Simulation summary

## thermal ALD of Rh on Rh(100) from Rh(C2H4)2(acac), then H2O, doses: 10 Pa for 2 s then 100 Pa for 10 s, with 5 s purges, acac: acetylacetonate
a mean-field microkinetic model on r²SCAN+rVV10//rev-vdW-DF2 (worse than guessing on published processes) results
remark: this model missed its lab check; the model has no sink for the precursor's carbon, so any that stays limits growth; saturation is unsure, as dense layers rebuild the surface; self-limited growth
net GPC (Rh, 300 °C): 1.1 atoms/nm²
net GPC (Rh, 400 °C): 1.4 atoms/nm²